Computed values

Ta2FeAl3 in P63/mmc was studied in DFT-r2SCAN, where its volume-specific absorption cross-section σ_abs/V of a small sphere in H₂O (400–700 nm) equals 12 μm²/μm³ and its volume-specific absorption cross-section σ_abs/V of a small sphere in H₂O (700–1350 nm) equals 4.9 μm²/μm³. MgGa2Al2 in I4/mmm was studied in DFT-r2SCAN, where its volume-specific absorption cross-section σ_abs/V of a small sphere in H₂O (400–700 nm) equals 4.7 μm²/μm³ and its volume-specific absorption cross-section σ_abs/V of a small sphere in H₂O (700–1350 nm) equals 6.3 μm²/μm³. Within DFT-r2SCAN, TaRhP in P-62m is found to have a volume-specific absorption cross-section σ_abs/V of a small sphere in H₂O (400–700 nm) of 12 μm²/μm³ and a volume-specific absorption cross-section σ_abs/V of a small sphere in H₂O (700–1350 nm) of 4.2 μm²/μm³. Within DFT-r2SCAN, VMnAlC in P-3m1 is found to have a volume-specific absorption cross-section σ_abs/V of a small sphere in H₂O (400–700 nm) of 12 μm²/μm³ and a volume-specific absorption cross-section σ_abs/V of a small sphere in H₂O (700–1350 nm) of 5.0 μm²/μm³.